Simulation summary

r²SCAN predicts that hafnium indium carbide MAX phase has a formation energy from the elements of -0.8 eV per atom.

r²SCAN+rVV10 predicts that Zn3BeTe4 (I-42m) has a formation energy from the elements of -0.5 eV per atom.

r²SCAN predicts that KNa2Li(SO4)2 (C2/c) has a formation energy from the elements of -2.0 eV per atom.

r²SCAN predicts that BaYCuS3 (Cmcm) has a formation energy from the elements of -2.0 eV per atom.

r²SCAN predicts that ordered W0.25Mo0.75C (P-6m2) has a formation energy from the elements of -0.2 eV per atom.

r²SCAN+rVV10 predicts that EuSnCl4 (P4/mmm) has a formation energy from the elements of -2.0 eV per atom.

r²SCAN predicts that pyrite platinum pernitride has a formation energy from the elements of 0.3 eV per atom.

r²SCAN+rVV10 predicts that pyrochlore-type tungsten(VI) oxide has a formation energy from the elements of -2.3 eV per atom. When WO3 (P21/c) is measured, the formation enthalpy is -201.45 kcal/mol (298 K, yellow form).

r²SCAN gives antiperovskite Lu3InN (Pm-3m) a formation energy from the elements of -1.1 eV per atom.

r²SCAN gives SrSiN2 (P21/c) a formation energy from the elements of -1.4 eV per atom.

r²SCAN+rVV10 predicts that beryllium carbonate (P21) has a formation energy from the elements of -2.0 eV per atom. Measurements on BeCO3 (phase not stated) find a formation enthalpy of -245 kcal/mol (298.15 K).

r²SCAN predicts that Ca3Y6Cu5Si5 (R3m) has a formation energy from the elements of -0.6 eV per atom.

r²SCAN+rVV10 gives Mg5CdAs (P4/mmm) a formation energy from the elements of -0.2 eV per atom.

r²SCAN+rVV10 predicts that Rb2NaTlBr6 (Fm-3m) has a formation energy from the elements of -1.4 eV per atom.

PBEsol gives ordered AgTe1.5Se0.5 (P-3m1) a formation energy from the elements of 0.0 eV per atom.

r²SCAN predicts that CaBiO2Cl (P21/m) has a formation energy from the elements of -2.2 eV per atom.